Calculated properties

unsupported (111) nanosheet comprising 5 cationic layers of orthorhombic Pbcn-HfO2, indexed in a 4.9 × 5.7 × 5.2 Å basis, double-sided H2O adsorption, 4 per side per 48 Å² cell
functional: r2SCAN on r2SCAN+rVV10 geometries
remark: the same calculation in r2SCAN+rVV10 missed its lab check
surface energy per unit area (mean of both faces, relative to the crystal and free H2O at 0 K): -0.34 J/m^2
total-energy change on adsorption per H2O added to the pristine slab (negative if stabilizing): -1.369 eV

isolated slab with 6 metal-atom layers built from bulk P21/c ZrO2 in the (001) orientation, surface excess of 2 O per 27 Å² on each side, as peroxo species
functional: one-shot HSE06 on r2SCAN+rVV10 orbitals and geometries
remark: not checked against measurements
surface energy per unit area (mean of both faces, relative to the crystal and free O2 at 0 K): 1.99 J/m^2
relative energy ΔE taking the bulk m-phase (P21/c) and isolated O2 at 0 K as zero: 556.5 meV per cation
energy to add oxygen from O2 to the adsorbate-free film as peroxide, per added atom (negative if downhill): 0.433 eV
IP − IP_bare (each from the bulk valence band edge and averaged over both faces): 1.19 eV

a free-standing (111) film of 6 cation layers cut from polar orthorhombic (Pca21) Hf0.5Zr0.5O2, polar axis c, Hf and Zr in alternate planes, 1×2 cell, with 2 × (OH⁻ added on the positive face and H⁺ added on the negative face) per 91 Å² cell
functional: r2SCAN on r2SCAN+rVV10 geometries
remark: not checked against measurements
surface energy per unit area (mean of both faces, relative to the crystal and free H2O at 0 K): 1.01 J/m^2
relative energy ΔE taking the bulk m-phase (P21/c) and isolated H2O at 0 K as zero: 293.4 meV per cation
bulk energy difference ΔE, parent phase minus monoclinic (P21/c) phase: 54.6 meV per cation
reaction energy relative to the bare film per pair of charges added to the surfaces, with uptake of H2O (negative if favorable): -2.445 eV